With DFT-PBE, we obtain for a gallium-on-platinum substitution (site 2 of 3) in Al$_7$Pt$_3$MoW (P312) (11.1% Ga) a density of states within about 0.4 eV of the Fermi level of 0.492 states/eV per atom.